Calculated properties

- Li-Ta-Ru compound LiTa3Ru4 (I4/mmm): DFT-r2SCAN compression modulus 238 GPa
- VSiO9P2 (P-1): DFT-r2SCAN compression modulus 28 GPa
- Nb2Se3S3 (P-1): DFT-r2SCAN compression modulus 30 GPa
- AuPt3Ti3ScGe4 (Pmm2): DFT-r2SCAN compression modulus 148 GPa
- Ni15VSi8O32 (Cm): r²SCAN+U compression modulus 218 GPa
- OsO2 (Pa-3): DFT-r2SCAN compression modulus 341 GPa
- Ge3SiO8 (P2_1/c): DFT-r2SCAN compression modulus 265 GPa
- Ti3Te2S4 (P-3m1): r²SCAN+rVV10 compression modulus 38 GPa